DFT results

| Formula | Symmetry | Case | observed | Method | Remark | Result |
|---|---|---|---|---|---|---|
| Al₅As₈Ga₃ | P3m1, No. 156 | P3m1 order with 38% unlike pairs | - | MACE-MPA-0+D3(BJ) (machine-learned potential) | - | formation energy -0.38 eV/atom |
| Zr3GeO8 | Pmm2 | - | - | rSCAN | - | electron band mass 0.51 m0 |
| NaH | Fm-3m | - | a = 4.88 Å (rock salt, X-ray diffraction), density = 1.36 g/cm³ (rock salt, X-ray density) | DFT (PBEsol) | - | length of lattice vector a 4.792 angstrom; volumetric mass density 1.449 g/cm³; average nearest-neighbor distance 2.396 angstrom; minimum first-shell distance around Na 2.396 angstrom; largest Na–ligand distance in the first coordination shell 2.396 angstrom |
| HfSnS4 | P3m1 | +2.25% shear strain between [1-100] and [11-20] | - | GLLB-SC | - | electron band mass 0.58 m0 |
| Hg₃Se₂Te | Imm2, No. 44 | - | - | Stillinger-Weber (force field) | - | G_VRH 16.92 GPa; Hill Young's modulus E_H 45.41 GPa; ν (Hill average) 0.342; isotropic aggregate V_P 2.930 km/s; speed of sound (shear waves, polycrystal) 1.435 km/s; Debye temperature from elastic constants 154.6 K |
| Al3BN2As2 | Pmm2 | - | - | SevenNet-0 (machine-learned potential) | doubtful: it relaxed to a cell whose proportions differ from the given one's by over 8% | lowest zone-center optical phonon frequency (negative if imaginary) 71.85 cm-1 |
| Cd₂SeTe | P4̄m2, No. 115 | - | - | r2SCAN meta-GGA | - | formation energy -0.65 eV/atom |
| GeRu₄Si₃ | R3, No. 146 | - | - | GW (G0W0@PBE) | - | computed smallest direct gap 0.435 eV |